Computed values

When Zn4TaPN6 (Cm) is calculated with HSE06, the ⟨d⟩ from the Ta site to its 4 NNs is 1.939 angstrom.